- Ta₃Mn (P4/mmm): PET-OMAD-S (machine-learned potential) (remark: without LO-TO splitting) maximum zone-center phonon frequency (no LO-TO splitting) 219 1/cm
- GeO (Pmn2₁): rev-vdW-DF2 (remark: without LO-TO splitting) maximum zone-center phonon frequency (no LO-TO splitting) 578 1/cm
- SnHg₂ZnTe₄ (P4̄m2): HISS+SOC average volume per atom 35 Å3/atom
- Ir₅Ni (P4/mmm): vdW-DF2 DOS within ~0.4 eV of EF 1.100 states/eV per atom
- LiRhS₂ (P3̄m1): PET-MAD-S 1.6 (machine-learned potential) enthalpy of formation -1.0 eV per atom
- InGa₃Al₂As₆ (Pmm2): r²SCAN (remark: without LO-TO splitting) maximum zone-center phonon frequency (no LO-TO splitting) 372 1/cm
- Ga₂Al₂As₃Sb (C2), -1% biaxial strain in the (001) plane: HISS lowest zone-center optical phonon frequency (negative if imaginary) 86.56 1/cm
- ScCu₂ (P6/mmm), on the lattice of ScZn2: r²SCAN product of resistivity and electron mean free path in the ab plane 8.145 10⁻¹⁶ Ω m², ρλ along the c-axis 15.82 10⁻¹⁶ Ω m²
- TlGeSbBr6 (P312): r²SCAN lattice constant a 7.218 Å, lattice constant c 7.256 Å, D_calc 4.455 g/cc, average distance from each atom to its closest neighbor 2.874 Å
- SrMg2As2 (P-3m1): SOGGA enthalpy of formation -0.9 eV per atom
- SiSn (Pmma), at 4 GPa: PBEsol calculated E_gap 0.0 eV
- Ca₂TeCl₂ (P3̄m1): WC (remark: doubtful) direction-averaged hole mass mh (harmonic mean) 0.588 mₑ
- LiNbO3-type ZnGeO₃, +2% uniaxial strain along [11-20]: PBEsol εs 20
- CaTi₂N₃ (Immm): MACE-MPA-0 (machine-learned potential) B0 151 GPa
- InBr₂I (P6₃/mmc): HISS calculated direct gap Eg,dir 2.631 eV, direction-averaged hole mass mh (harmonic mean) 1.286 mₑ
- Zn2SSe (P-4m2), +0.8% biaxial strain in the (001) plane: LDA strain-induced change in total energy 0.727 meV/atom, average in-plane stress (σxx + σyy)/2 (tensile > 0) 0.744 GPa